Task: estimate the PBE+D3(BJ) result for a sheet of Ge3Si3P4As2 (space group Cm) (1 layer).
Answer: theoretical minimum direct band gap 1.806 eV

Q: What does DFT-HSE06 give for ordered Hf0.75Zr0.25Se2 (space group P2/m)?
A: The theoretical minimum direct band gap is 1.026 eV.